formula & case & theory & remark & shortest bond from adsorbate C to surface Nb [Å] & shortest bond from adsorbate H to surface Nb [Å] & shortest bond from adsorbate Si to surface Nb [Å] & longest C-H bond length within the adsorbate [Å] & C-Si bond length within the adsorbate [Å] & longest Si-H bond length within the adsorbate [Å] \\
\hline
SiH$_3$CH$_3$* on NbSi$_2$(10-12) (Si-terminated) with 16.9 Nb per nm² pre-adsorbed & slab cell with a surface area of 1.53 nm² & rev-vdW-DF2 & an adsorbed state may be short-lived; it may split as it lands; the layer has a lower arrangement that the search missed; the layer is metastable & 2.67 & 1.91 & 2.62 & 1.13 & 1.96 & 1.72 \\